According to HSE06 on r²SCAN geometries, an O atom (bonded to 2 In and 1 Zn; 2.85 Å from the defect) at an O vacancy (charge +2; the missing O was bonded to 3 In and 1 Zn; nearest metals Zn at 2.1 Å, In at 2.4 Å, In at 2.5 Å, In at 3.0 Å and Zn at 3.7 Å) in In-Zn-O in the amorphous phase (In:Zn at. ratio 2:1) (remark: such values missed their lab check; a learned potential made the glass; includes a lasting rearrangement of the glass) has a NQCC C_Q for ¹⁷O of 6.16 MHz.
At the r2SCAN level, wurtzite Zn0.67Mg0.33O with Al on 8.33% of the cation sites and compensating vacancies on 4.17% of the cation sites (stress-free, one quasi-random Zn26Mg16Al4O48 cell, uniform polarization reversal through the layered hexagonal structure) (remark: the same calculation in r2SCAN+rVV10 missed its lab check; real films switch at far lower fields) shows an intrinsic coercive field for forward switching, from the steepest slope of the energy path of 8.1 MV/cm and an Ec (intrinsic, max. path slope, backward) of 7.6 MV/cm.
At the RPBE//r²SCAN+rVV10 level, the reaction Zn(C2H5)2(g) + H* → ZnC2H5* + C2H6(g) (exchange with a surface group; the molecule's C atom bonds to the surface group's H atom, and the rest of the molecule stays on the surface) at a surface N atom on H-precovered GaN(000-1) (H on three top atoms in four, 1.05 nm² cell) (remark: not checked against measurements) shows a transition-state energy relative to the adsorbed state of 1.13 eV, a transition state energy with respect to the isolated reactants of 1.19 eV, a reverse activation barrier measured from the adsorbed final state of 1.25 eV and an energetic span δE, max(Ej − Ei) with state j after state i, desorption included of 1.19 eV.
At the RPBE//r²SCAN+rVV10 level, the reaction Hf* + 4 Cl* + 2 CH3COOH(g) → Hf vacancy + HfCl2(CH3COO)2(g) + 2 HCl(g) at a top Hf atom (originally bonded to 4 O and 3 Cl) on chlorine-terminated m-HfO2(-111) with a Cl surface density of 9.2 nm⁻² (1.31 nm² cell) (remark: r2SCAN+rVV10 missed its lab check on which materials etch; includes the strain of a crowded layer; may include a rearrangement of the surface) shows a net reaction energy per atom removed of -2.20 eV.
At the HSE06-D3//r²SCAN+rVV10 level, ZrCp(NMe2)3 adsorbed on hydroxylated bixbyite In2O3(111), with 3.4 bridging OH per nm² (coverage 0.56 per nm², intact) (remark: not checked against measurements; a bond of the surface opens) shows an adsorbate binding energy Eb (more negative = stronger binding) of -1.76 eV.
According to r²SCAN with HSE06 band edges, a platinum interstitial defect in cuprite (Cu2O) (in the growth that favours it most, with chemical potentials relative to the elements of -0.71 eV for Pt) (remark: a lower state may be missing; the defect may not keep this charge in a larger cell; not checked against measurements) has a ΔEf(q = +1) with the Fermi energy at the VBM of 3.18 eV.
According to HSE06, Sc on In's site in zinc-blende InSb (F-43m) (remark: this method missed its lab check) has an only stable charge state of 0.00 e.
At the r²SCAN ΔSCF on r²SCAN+rVV10 geometries level, a surface O atom (bonded to 2 Ga, and to Mo of the adsorbate; 0.2 Å above the adsorbate-free surface's top heavy atom) beside reacted MoO2Cl2 (split into ClMoO2 (on Ga and O) and Cl (on Ga)) on pristine (010) facet of β-phase Ga2O3 (coverage 0.73 per nm²) (remark: its lab check passed, but had no case like this; the surface is metastable, as it has a lower form; other products may be lower) shows an O 1s binding energy (referenced to the vacuum level of the adsorbate-free surface, calibrated to one measured line) of 537.27 eV, an O 1s BE shift from the substrate signal of 0.93 eV, an O 1s CLS in the initial-state approximation, relative to the substrate peak of 1.35 eV and a final-state relaxation term in BE(O 1s) − BE(substrate O 1s) of -0.42 eV.